SnCd2SiP4 in I-4 / DFT-r2SCAN (remark: without LO-TO splitting) / highest zone-center phonon frequency: 455 cm-1
ZnBeTe2 in P-4m2, +1.6% uniaxial deformation along [110], cell otherwise fixed / DFT-PBEsol (remark: without LO-TO splitting) / highest zone-center phonon frequency: 461 cm-1
Pb2Au2LiNaTe4 in P2, -3% uniaxial deformation along [100], cell otherwise fixed / DFT-PBEsol (remark: without LO-TO splitting) / highest zone-center phonon frequency: 281 cm-1
Cu2ZrP2 in P-3m1 / DFT-r2SCAN (remark: without LO-TO splitting) / highest zone-center phonon frequency: 351 cm-1
Rh5W3 in Amm2 / DFT-r2SCAN (remark: without LO-TO splitting) / highest zone-center phonon frequency: 246 cm-1
Au2Cs3Br in Immm / DFT-PBEsol (remark: without LO-TO splitting) / highest zone-center phonon frequency: 79 cm-1
CuLaMgP2 in P3m1 / DFT (LDA) (remark: without LO-TO splitting) / highest zone-center phonon frequency: 387 cm-1
NbTa5C2N4 in Amm2 / DFT-PBEsol (remark: without LO-TO splitting) / highest zone-center phonon frequency: 799 cm-1
silver(I) carbonate (Ag2CO3) in P21/m, at 2.5 GPa / DFT-HSE06 (remark: without LO-TO splitting) / highest zone-center phonon frequency: 1578 cm-1
CdSiF6 in R-3, -1% biaxial strain in the (10-10) plane / DFT-HSE06 (remark: without LO-TO splitting) / highest zone-center phonon frequency: 710 cm-1
Ir2Hf in Cmmm / DFT-HSE06 (remark: without LO-TO splitting) / highest zone-center phonon frequency: 190 cm-1
InAl2P3 in P6322, -1.2% isotropic strain within the (10-10) plane / DFT-r2SCAN (remark: without LO-TO splitting) / highest zone-center phonon frequency: 366 cm-1